Computed values

At the r2SCAN meta-GGA level, Pb2Fe3 (space group R-3m) shows a volume of 17.9 Å³ per atom.

According to r2SCAN meta-GGA, PbFe3Ge2 (space group Cmmm) has a density of 8.82 g/cm³, an energy above competing phases of 192 meV/atom, a cohesive energy of 3.95 eV/atom and a states at Fermi level of 0.33 per eV per atom.

At the r2SCAN meta-GGA level, Sc3CO2 (space group Immm) shows a net magnetic moment of 0.00 μB per atom.

At the r2SCAN meta-GGA level, ZrRhSb (space group F-43m) shows a formation energy of -1.14 eV per atom.

According to r2SCAN+U, juangodoyite Na2CuC2O6 has a gain of a spin spiral over the lowest collinear order of 0.0 meV per magnetic atom, an angle from collinear of the spiral's nearest spins that turn of 0.00 ° and a twist of the spin spiral of 0 ° per nm.

At the PBEsol+DMFT at 600 K with a fixed double counting, paramagnetic level, Mo2V2C3 (space group C2/m) shows a paramagnet's gap by DMFT of 0.0 eV, a mass enhancement by DMFT of 1.17, an electronic heat capacity coefficient γ by DMFT, per formula unit of 10.5 mJ/(mol K²), an instantaneous local moment by DMFT of 1.746 μB and a lasting local moment by DMFT of 0.10 μB.

According to r2SCAN meta-GGA, Y4InN3 (space group P63/mmc) has a shear modulus of 79 GPa and a Young's modulus of 194 GPa.

At the HSE06 hybrid DFT level, sodium hexafluorophosphate (space group Fm-3m) shows a calculated least direct gap of 9.80 eV.